{"compound": "bare cubic-phase TaN(100) with a distortion", "system": "reaction Mo(PhEt)2 → C16H19Mo* + H* (by C-H scission, on the surface's metal atoms; Mo(PhEt)2 = bis(ethylbenzene)molybdenum), in-plane cell area 1.54 nm²", "method": "r²SCAN+rVV10", "remark": "a structure isn't fully relaxed; the ideal slab's distortion is peculiar to this cell", "dTS(C–H) of the bond cleaved in the reaction [angstrom]": 1.44, "lower bound for the imaginary normal-mode frequency of the first-order saddle point [1/cm]": 1251, "ZPE(TS) − ZPE(separated reactants) [eV]": -0.25}
{"compound": "clean NiAl(110) surface", "system": "reaction Hf(OtBu)4 → C16H35HfO4* + H* (by C-H scission; Hf(OtBu)4 = tetrakis(tert-butoxo)hafnium), in-plane cell area 0.92 nm²", "method": "r²SCAN+rVV10", "remark": "crowded by its periodic images", "dTS(C–H) of the bond cleaved in the reaction [angstrom]": 1.57, "lower bound for the imaginary normal-mode frequency of the first-order saddle point [1/cm]": 961, "ZPE(TS) − ZPE(separated reactants) [eV]": -0.04}